{"formula": "wurtzite ZnO", "sg": "P63mc", "case": "Re on Zn's site, net spin 2 μB at charge +3 and 3 μB at charge +2", "xc": "HSE06 + one-dimensional multiphonon theory", "remark": "from an extrapolated curve; near or past the s-wave limit, so it only shows fast capture; such values missed their lab check badly, and real capture can be far faster", "direct multiphonon capture cross-section at 450 K (electron capture at charge +3) [cm²]": 8.1e-14}
{"formula": "diamond cubic Si", "case": "Si_i center, net spin moment: 1 μB for charge +1, 0 μB for charge 0, metastable defect configuration for charge 0", "xc": "HSE06 + one-dimensional multiphonon theory", "remark": "one charge is never the lowest (negative U); one vibration describes it poorly; from an extrapolated curve; near or past the s-wave limit, so it only shows fast capture; such values missed their lab check badly, and real capture can be far faster", "direct multiphonon capture cross-section at 450 K (electron capture at charge +1) [cm²]": 4.4e-14}